Simulation summary

With HSE06+D3(BJ), we obtain for a nanosheet of β-TeI (space group No. 12) (2 layers) an electron affinity (EA) of 4.76 eV. Calculations on a nanosheet of ordered MoSe$_{1.6}$Te$_{0.4}$ with r2SCAN+rVV10 yield an electron affinity (EA) of 3.79 eV. Calculations on the (1 0 0) surface of TiBaO$_{3}$ (space group No. 12) (12.9 Å film) with HSE06 yield an electron affinity (EA) of 0.97 eV. In experiments on TiBaO3 (P4mm), the electron affinity is 3.82 eV. Calculations on the (1 0 0) surface of Cs$_{3}$H$_{2}$F (space group No. 139) (8.7 Å film) with HSE06 yield an electron affinity (EA) of 0.72 eV. With r2SCAN, we obtain for the (0 1 0) surface of ZnCd$_{2}$PbSe$_{4}$ (space group No. 8) (4.2 Å film) an electron affinity (EA) of 2.95 eV. Calculations on a (10$\bar{1}$0) slab of AlSiO$_{3}$ (about 8 Å thick (on the ordered crystal's own axes)) with rVV10 yield an electron affinity (EA) of 2.58 eV. Calculations on the (0 1 0) surface of Zn$_{2}$HgSSe$_{2}$ (space group No. 44) (6.1 Å film) with HSE06 yield an electron affinity (EA) of 3.86 eV. With PBEsol, we obtain for the (1 1 0) surface of SnTi$_{2}$Ca$_{2}$O$_{8}$ (space group No. 12) (5.3 Å film) an electron affinity (EA) of 3.78 eV. With r2SCAN, we obtain for the (1 1 0) surface of PdNaKSe$_{2}$ (space group No. 36) (7.1 Å film) an electron affinity (EA) of 3.13 eV. With r2SCAN, we obtain for the (100) surface of CsTiSeS2 (space group P-1) (16.1 Å film) an electron affinity (EA) of 4.08 eV. With TASK, we obtain for a sheet of Hf3PtS8 (space group P2/m) (2 layers) an electron affinity (EA) of 4.96 eV. Calculations on the (1 0 0) surface of Al$_{2}$In$_{3}$N$_{2}$P$_{3}$ (space group No. 44) (3.8 Å film) with HSE12s yield an electron affinity (EA) of 3.86 eV.